surface reaction MoNCl4(ads) → MoCl4(ads) + N(ads) on the Mo/N termination of β-Mo2N(001) / RPBE//rev-vdW-DF2 (remark: this method puts whole depositions too far uphill) / ΔE_rxn (species adsorbed separately): -0.52 eV
NTi in Fm-3m, [100] tensile deformation with full transverse and shear relaxation / r2SCAN meta-GGA (remark: past the first instability in r2SCAN) / minimum Ti–N distance at maximum stress among atoms that are neighbors in the unstrained crystal: 2.07 Å / longest Ti-N distance at maximum stress among pairs that are neighbours in the undeformed lattice: 2.43 Å
gas-phase dissociative ionization e⁻ + SbMe2(NCO) → SbMe(NCO) + CH3⁺ + 2 e⁻ / r2SCAN-D4//ωB97X-D3(BJ) (remark: not checked against measurements) / thermochemical threshold E_th(0 K): 12.46 eV
amorphous multicomponent oxide with In, Ga and Zn cations in a mole ratio of 5:1:6, O atom (bonded to 3 In and 1 Zn; 3.55 Å from the defect) at an O vacancy (charge +2; the missing O was bonded to 2 In and 1 Zn; nearest metals Zn at 2.1 Å, In at 2.4 Å, In at 2.4 Å, Zn at 3.0 Å and In at 3.3 Å) / HSE06 on r2SCAN geometries (remark: such values missed their lab check; a learned potential made the glass; includes a lasting rearrangement of the glass) / ¹⁷O QCC (C_Q): -2.08 MHz
α-cristobalite SiO2(101) surface with 4.9 single silanol groups per nm², band of the skeletal bend at C bonded to Mo and O (mixed with the skeletal bend at Mo bonded to five C and O; antisymmetric Mo-C stretch of C bonded to Mo and O; the 4th highest in wavenumber of 4 such; 5 modes per cell) at the reacting site after the step Mo(CO)6 → Mo(CO)5* + CO, in-plane cell area of 1.6 nm² / DFT (PBEsol) (remark: not checked against measurements; the product may have lower forms; less sure, as it couples to atoms that were held; rough, from few k-points) / IR band intensity per simulation cell (sum over both field directions parallel to the surface): 170 km/mol
amorphous HfO2 with 6.7 OH per nm², F atom (bonded to C; one of 5 alike) of intact adsorbed hexafluoroacetylacetone (enol), coverage 0.84 per nm² / r2SCAN on r2SCAN+rVV10 geometries (remark: one small patch, and a learned potential made the glass; at best metastable, as a reacted form is lower; a bond of the surface opens) / ground-state Bader charge of F: -0.67 e / q_Bader(F) with the core hole (hole charge included): 0.06 e / gain in QTAIM electron population of the adsorbate due to the core hole (exaggerates the charge transfer): 0.12 / range of initial-state F 1s core-level shifts among like atoms (max − min): 0.55 eV
initially clean (10-10) facet of wurtzite-phase ZnO with HBr adsorbed to an areal density of 1.5 × 10¹⁴ cm⁻², removal of one surface atom as ZnBr2(g), surface area of 1.34 nm² per cell / rev-vdW-DF2//r2SCAN+rVV10 (remark: not checked against measurements; an upper bound) / E_removal (easiest site found, any ligands from the surface): 3.91 eV
dissociation of adsorbed PF3 into adsorbed PF2 and F on the Al/Ir-terminated IrAl(110) surface / harmonic transition-state theory on r2SCAN+rVV10//rev-vdW-DF2 (remark: the same calculation in rev-vdW-DF2 missed its lab check on barriers; no saddle, as the path falls straight to the products) / 200 °C forward rate constant, log10(k/s⁻¹): 8.6 / 300 °C forward rate constant, log10(k/s⁻¹): 9.3 / 400 °C forward rate constant, log10(k/s⁻¹): 9.8 / log10 of the reverse rate constant in s⁻¹ at 300 °C, per site at unit coverages: 8.9 / log10 of the reactive sticking coefficient at 300 °C: 0.0